DFT results

formula  space group  functional  result
orthorhombic Ni3Co3Cr2  Pmmm, #47  r²SCAN + SOC  orbital moments (spins along c, Cr) -0.004 μB; orbital moments (spins along a, Cr) -0.002 μB
Zr2VMn3  R-3m  r²SCAN + SOC  orbital moments (spins along c, Zr) -0.019 μB; orbital moments (spins along c, Mn) 0.003 μB; orbital moments (spins along a, Zr) -0.023 μB; orbital moments (spins along a, Mn) 0.004 μB
orthorhombic Cr2SeSCl2  Pmm2, #25  r²SCAN + SOC  orbital moments (spins along b, Se) 0.007 μB
cubic RuInBa2O6  Fm-3m, #225  r²SCAN + SOC  orbital moments (spins along c, Ru) -0.021 μB; orbital moments (spins along a, Ru) -0.019 μB
tetragonal Zn2FeMn  P4mm, #99  r²SCAN + SOC  orbital moments (spins along c, Mn) 0.003 μB; orbital moments (spins along c, Fe) 0.050 μB; orbital moments (spins along a, Mn) 0.007 μB; orbital moments (spins along a, Fe) 0.055 μB
monoclinic Ru5CoNb6  C2/m, #12  r²SCAN + SOC  orbital moments (spins along [201], Co) 0.065 μB; orbital moments (spins along [0.02 0 1], Co) 0.064 μB
tetragonal Zn4FeHf5  P4/mmm, #123  r²SCAN + SOC  orbital moments (spins along a, Fe) 0.030 μB
La2MnAl3  R-3m  r²SCAN + SOC  orbital moments (spins along c, Mn) -0.012 μB; orbital moments (spins along a, Mn) 0.004 μB
tetragonal PtCo5  P4/mmm, #123  r²SCAN + SOC  orbital moments (spins along c, Pt) 0.067 μB; orbital moments (spins along a, Pt) 0.096 μB
orthorhombic Co6MnCr5  Cmmm, #65  r²SCAN + SOC  orbital moments (spins along a, Mn) 0.013 μB; orbital moments (spins along c, Mn) 0.013 μB
tetragonal IrMoV2  P4/mmm, #123  r²SCAN + SOC  orbital moments (spins along c, Mo) 0.007 μB
Fe2CoInN  P4/mmm  r²SCAN + SOC  orbital moments (spins along c, Fe) 0.019 μB; orbital moments (spins along a, Fe) 0.048 μB; orbital moments (spins along a, Co) 0.035 μB
Mg2ScCr3S8  R-3m  r²SCAN + SOC  orbital moments (spins along c, Cr) -0.017 μB; orbital moments (spins along a, Cr) -0.017 μB
MgCr2Pd9  P4/mmm  r²SCAN + SOC  orbital moments (spins along c, Cr) 0.017 μB; orbital moments (spins along a, Cr) 0.017 μB
HfMnGe  P4/nmm  r²SCAN + SOC  orbital moments (spins along c, Hf) 0.001 μB; orbital moments (spins along c, Mn) 0.007 μB; orbital moments (spins along a, Hf) -0.034 μB; orbital moments (spins along a, Mn) 0.015 μB; orbital moments (spins along a, Ge) 0.000 μB
rhombohedral PdRh2Fe  R-3m, #166  r²SCAN + SOC  orbital moments (spins along c, Fe) 0.060 μB; orbital moments (spins along c, Rh) 0.022 μB; orbital moments (spins along c, Pd) 0.010 μB; orbital moments (spins along a, Fe) 0.062 μB; orbital moments (spins along a, Rh) 0.029 μB; orbital moments (spins along a, Pd) -0.002 μB
MnNi4  I4/m  r²SCAN + SOC  orbital moments (spins along c, Mn) 0.017 μB; orbital moments (spins along a, Mn) 0.016 μB
tetragonal AlCrMn2  P4/mmm, #123  r²SCAN + SOC  orbital moments (spins along c, Mn) 0.012 μB; orbital moments (spins along c, Cr) -0.017 μB; orbital moments (spins along a, Mn) 0.012 μB; orbital moments (spins along a, Cr) -0.015 μB
tetragonal Pd3MnZr4  P4/mmm, #123  r²SCAN + SOC  orbital moments (spins along c, Mn) -0.002 μB; orbital moments (spins along a, Mn) 0.003 μB
hexagonal Mn3Hf3Ge2Si  P-62m, #189  r²SCAN + SOC  orbital moments (spins along c, Hf) -0.039 μB; orbital moments (spins along c, Mn) 0.019 μB; orbital moments (spins along c, Ge) -0.002 μB; orbital moments (spins along c, Si) -0.001 μB; orbital moments (spins along a, Hf) -0.033 μB; orbital moments (spins along a, Mn) 0.018 μB
rhombohedral AlGaFe3  R-3m, #166  r²SCAN + SOC  orbital moments (spins along c, Fe) 0.055 μB; orbital moments (spins along c, Ga) -0.001 μB; orbital moments (spins along a, Fe) 0.054 μB; orbital moments (spins along a, Ga) -0.002 μB
NbV2Ir3  P4/mmm  r²SCAN + SOC  orbital moments (spins along a, Nb) -0.008 μB
rhombohedral CrAlSc2S6  R3, #146  r²SCAN + SOC  orbital moments (spins along c, Cr) -0.018 μB; orbital moments (spins along a, Cr) -0.017 μB
tetragonal IrFe3  P4/mmm, #123  r²SCAN + SOC  orbital moments (spins along c, Ir) 0.092 μB; orbital moments (spins along a, Ir) 0.079 μB